Task: estimate the transition-state theory on r2SCAN+rVV10 (no better than guessing on published processes) result for the initial uptake of GeCl4 with no inhibitor on Si0.5Ge0.5(100)-(2×1), with one Cl on each dimer atom versus amorphous SiO2 with 4.1 OH per nm² (precursor at 10 Pa) (remark: this method missed its lab check on sticking probabilities; first steps on ideal surfaces, not a film's selectivity; one patch of a glass that a learned potential made; the reference surface relaxed to a lower form; the slab has a lower form; this approach missed its lab check on selectivity; uptake on Cl-terminated SiGe may be too low; uptake on SiO2 may be too high).
Answer: log10 of the uptake rate on Cl-terminated SiGe over that on SiO2 (400 °C) -16.4